First-principles data

According to r2SCAN+U, RhCoSr<sub>3</sub>O<sub>6</sub> [C2/c] has a density-of-states mass of conduction electrons of 12 m_e, an effective density of states in the conduction band at 300 K of 1.1e+21 cm⁻³, an energy difference from the first conduction band to the next with the same spin of 0.00 eV, an exchange splitting between the conduction band minima of the two spin channels of 2.36 eV, a hole eff. mass of 4.9 m_e and a valence-band density-of-states effective mass of 4.6 m_e. At the r2SCAN+rVV10 level, Cs3Pb2US6 [C2/m] shows a density-of-states mass of conduction electrons of 2.7 m_e, an effective density of states in the conduction band at 300 K of 1.1e+20 cm⁻³, an energy difference from the first conduction band to the next with the same spin of 0.01 eV, an exchange splitting between the conduction band minima of the two spin channels of 0.27 eV, a valence-band density-of-states effective mass of 21 m_e and a N<sub>v</sub> at 300 K of 2.5e+21 cm⁻³. According to r2SCAN meta-GGA, NpPb<sub>2</sub>SrO<sub>8</sub> [Cmmm] has a density-of-states mass of conduction electrons of 1.4 m_e, an effective density of states in the conduction band at 300 K of 4.1e+19 cm⁻³, an energy difference from the first conduction band to the next with the same spin of 0.22 eV, a valence-band density-of-states effective mass of 30 m_e, a N<sub>v</sub> at 300 K of 4.2e+21 cm⁻³ and a ΔE to next VB (same spin) of 0.36 eV. According to r2SCAN meta-GGA, AcSF [P4/nmm] has a density-of-states mass of conduction electrons of 0.48 m_e, an effective density of states in the conduction band at 300 K of 8.4e+18 cm⁻³, an energy offset of the second conduction band from the first of 1.43 eV, a hole eff. mass of 1.4 m_e, a valence-band density-of-states effective mass of 3.1 m_e and a N<sub>v</sub> at 300 K of 1.4e+20 cm⁻³. At the r2SCAN+U level, K<sub>3</sub>MoP<sub>2</sub>O<sub>8</sub> [P-3m1] shows a density-of-states mass of conduction electrons of 6.7 m_e, an effective density of states in the conduction band at 300 K of 4.4e+20 cm⁻³, an energy difference from the first conduction band to the next with the same spin of 0.08 eV, a hole eff. mass of 2.6 m_e, a valence-band density-of-states effective mass of 8.1 m_e and a N<sub>v</sub> at 300 K of 5.8e+20 cm⁻³. At the r2SCAN+rVV10 level, Cs2LaPuSe4 [P2/m] shows a density-of-states mass of conduction electrons of 6.2 m_e, an effective density of states in the conduction band at 300 K of 3.8e+20 cm⁻³, an energy difference from the first conduction band to the next with the same spin of 0.13 eV, an exchange splitting between the conduction band minima of the two spin channels of 0.71 eV, a hole eff. mass of 1.8 m_e and a valence-band density-of-states effective mass of 1.7 m_e. According to r2SCAN meta-GGA, NpLaLi<sub>2</sub>O<sub>2</sub>Se<sub>2</sub> [P4mm] has a density-of-states mass of conduction electrons of 0.54 m_e, an effective density of states in the conduction band at 300 K of 1e+19 cm⁻³, an energy difference from the first conduction band to the next with the same spin of 0.20 eV, a hole eff. mass of 23 m_e, a valence-band density-of-states effective mass of 20 m_e and a N<sub>v</sub> at 300 K of 2.2e+21 cm⁻³. At the r2SCAN+rVV10 level, Gd(NO<sub>3</sub>)<sub>3</sub>·6H<sub>2</sub>O [P-1] shows a density-of-states mass of conduction electrons of 8.5 m_e, an effective density of states in the conduction band at 300 K of 6.2e+20 cm⁻³, an energy difference from the first conduction band to the next with the same spin of 0.08 eV, an exchange splitting between the conduction band minima of the two spin channels of 0.01 eV, a hole eff. mass of 39 m_e and a valence-band density-of-states effective mass of 12 m_e. According to r2SCAN meta-GGA, BiBS<sub>3</sub>O<sub>12</sub> [C2/c] has a density-of-states mass of conduction electrons of 7.1 m_e, an effective density of states in the conduction band at 300 K of 4.7e+20 cm⁻³, an energy offset of the second conduction band from the first of 0.00 eV, a hole eff. mass of 27 m_e, a valence-band density-of-states effective mass of 14 m_e and a N<sub>v</sub> at 300 K of 1.4e+21 cm⁻³. At the r2SCAN meta-GGA level, AuZnF<sub>5</sub> [P-1] shows a density-of-states mass of conduction electrons of 5.0 m_e, an effective density of states in the conduction band at 300 K of 2.8e+20 cm⁻³, an energy offset of the second conduction band from the first of 3.99 eV, a hole eff. mass of 2.2 m_e, a valence-band density-of-states effective mass of 3.2 m_e and a N<sub>v</sub> at 300 K of 1.5e+20 cm⁻³. According to r2SCAN meta-GGA, Th<sub>2</sub>SbON [I-4m2] has a density-of-states mass of conduction electrons of 0.86 m_e, an effective density of states in the conduction band at 300 K of 2e+19 cm⁻³, an energy offset of the second conduction band from the first of 0.09 eV, a hole eff. mass of 0.33 m_e, a valence-band density-of-states effective mass of 2.4 m_e and a N<sub>v</sub> at 300 K of 9.4e+19 cm⁻³. At the r2SCAN meta-GGA level, Zr3N4 [R-3m] shows a density-of-states mass of conduction electrons of 3.5 m_e, an effective density of states in the conduction band at 300 K of 1.6e+20 cm⁻³, an energy offset of the second conduction band from the first of 1.40 eV, a hole eff. mass of 0.47 m_e, a valence-band density-of-states effective mass of 0.44 m_e and a N<sub>v</sub> at 300 K of 7.3e+18 cm⁻³. At the r2SCAN+rVV10 level, Np<sub>3</sub>URb<sub>3</sub>Se<sub>8</sub> [R-3m] shows a density-of-states mass of conduction electrons of 4.0 m_e, an effective density of states in the conduction band at 300 K of 2e+20 cm⁻³, an energy difference from the first conduction band to the next with the same spin of 0.18 eV, a hole eff. mass of 2.7 m_e, a valence-band density-of-states effective mass of 2.6 m_e and a N<sub>v</sub> at 300 K of 1.1e+20 cm⁻³. At the r2SCAN meta-GGA level, InAl<sub>3</sub>B<sub>4</sub>O<sub>12</sub> [R32] shows a density-of-states mass of conduction electrons of 0.58 m_e, an effective density of states in the conduction band at 300 K of 1.1e+19 cm⁻³, an energy offset of the second conduction band from the first of 4.19 eV, a hole eff. mass of 11 m_e, a valence-band density-of-states effective mass of 26 m_e and a N<sub>v</sub> at 300 K of 3.4e+21 cm⁻³. According to r2SCAN meta-GGA, Y<sub>2</sub>O<sub>4</sub> [C2/m] has a density-of-states mass of conduction electrons of 2.2 m_e, an effective density of states in the conduction band at 300 K of 8e+19 cm⁻³, an energy offset of the second conduction band from the first of 0.51 eV, a hole eff. mass of 2.1 m_e, a valence-band density-of-states effective mass of 4.8 m_e and a N<sub>v</sub> at 300 K of 2.6e+20 cm⁻³. According to r2SCAN+rVV10, NpSr<sub>2</sub>Rb<sub>2</sub>S<sub>6</sub> [C2/m] has a density-of-states mass of conduction electrons of 4.3 m_e, an effective density of states in the conduction band at 300 K of 2.2e+20 cm⁻³, an energy difference from the first conduction band to the next with the same spin of 0.04 eV, a hole eff. mass of 2.6 m_e, a valence-band density-of-states effective mass of 2.7 m_e and a N<sub>v</sub> at 300 K of 1.1e+20 cm⁻³. According to r2SCAN+rVV10, BaTm2S4 [Pnma] has a density-of-states mass of conduction electrons of 0.54 m_e, an effective density of states in the conduction band at 300 K of 1e+19 cm⁻³, an energy offset of the second conduction band from the first of 0.33 eV, a hole eff. mass of 0.94 m_e, a valence-band density-of-states effective mass of 1.4 m_e and a N<sub>v</sub> at 300 K of 3.9e+19 cm⁻³. According to r2SCAN meta-GGA, PdAg<sub>2</sub>BaF<sub>6</sub> [C2/m] has a density-of-states mass of conduction electrons of 6.4 m_e, an effective density of states in the conduction band at 300 K of 4.1e+20 cm⁻³, an energy offset of the second conduction band from the first of 2.06 eV, a hole eff. mass of 5.1 m_e, a valence-band density-of-states effective mass of 7.8 m_e and a N<sub>v</sub> at 300 K of 5.5e+20 cm⁻³. According to r2SCAN+rVV10, C<sub>24</sub>H<sub>12</sub>B<sub>2</sub>N<sub>4</sub>S<sub>4</sub> [P-1] has a density-of-states mass of conduction electrons of 5.2 m_e, an effective density of states in the conduction band at 300 K of 3e+20 cm⁻³, an energy offset of the second conduction band from the first of 2.11 eV, a hole eff. mass of 2.7 m_e, a valence-band density-of-states effective mass of 5.3 m_e and a N<sub>v</sub> at 300 K of 3.1e+20 cm⁻³. At the r2SCAN meta-GGA level, MoYN<sub>3</sub> [C2/c] shows a density-of-states mass of conduction electrons of 2.8 m_e, an effective density of states in the conduction band at 300 K of 1.2e+20 cm⁻³, an energy offset of the second conduction band from the first of 0.00 eV, a hole eff. mass of 1.1 m_e, a valence-band density-of-states effective mass of 1.4 m_e and a N<sub>v</sub> at 300 K of 4.2e+19 cm⁻³. At the r2SCAN+rVV10 level, C<sub>8</sub>H<sub>20</sub>Cu<sub>4</sub>N<sub>2</sub>O<sub>18</sub>P<sub>4</sub> [P-1] shows a density-of-states mass of conduction electrons of 15 m_e, an effective density of states in the conduction band at 300 K of 1.4e+21 cm⁻³, an energy difference from the first conduction band to the next with the same spin of 0.00 eV, a hole eff. mass of 48 m_e, a valence-band density-of-states effective mass of 11 m_e and a N<sub>v</sub> at 300 K of 9.3e+20 cm⁻³. According to r2SCAN+rVV10, BaO<sub>10</sub> [P4/mcc] has a density-of-states mass of conduction electrons of 2.1 m_e, an effective density of states in the conduction band at 300 K of 7.4e+19 cm⁻³, an energy difference from the first conduction band to the next with the same spin of 0.00 eV, an exchange splitting between the conduction band minima of the two spin channels of 0.34 eV, a hole eff. mass of 3.7 m_e and a valence-band density-of-states effective mass of 2.1 m_e. At the r2SCAN+U+rVV10 level, Mn<sub>3</sub>RbCs<sub>2</sub>Cl<sub>9</sub> [R-3m] shows a density-of-states mass of conduction electrons of 5.7 m_e, an effective density of states in the conduction band at 300 K of 3.4e+20 cm⁻³, an energy difference from the first conduction band to the next with the same spin of 0.01 eV, a hole eff. mass of 7.1 m_e, a valence-band density-of-states effective mass of 11 m_e and a N<sub>v</sub> at 300 K of 9e+20 cm⁻³. According to r2SCAN meta-GGA, monoclinic AgSnO(AsO4) [#15] has a density-of-states mass of conduction electrons of 0.32 m_e, an effective density of states in the conduction band at 300 K of 4.6e+18 cm⁻³, an energy offset of the second conduction band from the first of 2.72 eV, a hole eff. mass of 4.0 m_e, a valence-band density-of-states effective mass of 3.7 m_e and a N<sub>v</sub> at 300 K of 1.8e+20 cm⁻³.